{"formula": "manganese(II) iodide (MnI2)", "sg": "C2/m", "xc": "r2SCAN+D3(BJ)", "avg. NN distance at the I site (3 neighbors) [Å]": 2.899}